Simulation summary

| Formula | System | Theory | Remark | Result |
|---|---|---|---|---|
| 4L GaSe (AbbA BccB CaaC AccA stacking) | atomic planes listed from the bottom, A/B/C for anions and a/b/c for cations | optB86b-vdW | not checked against measurements; sensitive to the choice of valence shells | vdW gap d_vdW between layers 1 and 2 from the bottom (atomic plane to atomic plane) 3.212 Å; vdW gap d_vdW between layers 2 and 3 from the bottom (atomic plane to atomic plane) 3.208 Å; vdW gap d_vdW between layers 3 and 4 from the bottom (atomic plane to atomic plane) 3.244 Å |
| a 6-layer stack of BN in Ab Bc Ca Ab Ca Bc stacking | sites lettered from the bottom, anions in capitals | LDA | not checked against measurements | vdW gap d_vdW between layers 1 and 2 from the bottom (atomic plane to atomic plane) 3.228 Å; vdW gap d_vdW between layers 2 and 3 from the bottom (atomic plane to atomic plane) 3.233 Å; vdW gap d_vdW between layers 3 and 4 from the bottom (atomic plane to atomic plane) 3.232 Å; vdW gap d_vdW between layers 4 and 5 from the bottom (atomic plane to atomic plane) 3.232 Å; vdW gap d_vdW between layers 5 and 6 from the bottom (atomic plane to atomic plane) 3.228 Å |
| 5-layer stack of H-MoTe2 in AbA BcB CaC BcB CaC stacking | atomic planes listed from the bottom, A/B/C for anions and a/b/c for cations | optB86b-vdW | not checked against measurements; sensitive to the choice of valence shells | vdW gap d_vdW between layers 1 and 2 from the bottom (atomic plane to atomic plane) 3.444 Å; vdW gap d_vdW between layers 2 and 3 from the bottom (atomic plane to atomic plane) 3.446 Å; vdW gap d_vdW between layers 3 and 4 from the bottom (atomic plane to atomic plane) 3.450 Å; vdW gap d_vdW between layers 4 and 5 from the bottom (atomic plane to atomic plane) 3.449 Å |
| 6-layer MoS2 with AbA BcB CaC AbA CaC BcB stacking | atomic planes listed from the bottom, A/B/C for anions and a/b/c for cations | rev-vdW-DF2 | not checked against measurements | vdW gap d_vdW between layers 1 and 2 from the bottom (atomic plane to atomic plane) 3.016 Å; vdW gap d_vdW between layers 2 and 3 from the bottom (atomic plane to atomic plane) 3.015 Å; vdW gap d_vdW between layers 3 and 4 from the bottom (atomic plane to atomic plane) 3.015 Å; vdW gap d_vdW between layers 4 and 5 from the bottom (atomic plane to atomic plane) 3.015 Å; vdW gap d_vdW between layers 5 and 6 from the bottom (atomic plane to atomic plane) 3.016 Å |